Calculated properties

Q: What does r2SCAN give for Pt$_{5}$Te$_{4}$ [P2$_{1}$/c, no. 14]?
A: The density ρ is 12.56 g/cm^3, the mean nearest-neighbour distance is 2.579 Å, the lattice parameter a is 6.935 Å, the cell parameter along the b axis is 4.923 Å, the c-axis length is 11.76 Å and the β (conventional cell) is 101.8 °.